Calculated properties

Compound; Space group; System; Theory; Result
AgScBi2O7; I-4m2; at 2.5 GPa; PBEsol; "unit cell dimension a 3.986 Å; c-axis lattice parameter 20.32 Å; density 7.024 g cm⁻³; mean nearest-neighbour (NN) spacing 2.121 Å"
Pb2SSe; R-3m; at 4.5 GPa; PBEsol; "unit cell dimension a 4.151 Å; c-axis lattice parameter 20.30 Å; density 8.639 g cm⁻³; mean nearest-neighbour (NN) spacing 2.914 Å; distance from sulfur to the closest atom in its first coordination shell 2.895 Å; longest S bond length in the first coordination shell 2.895 Å"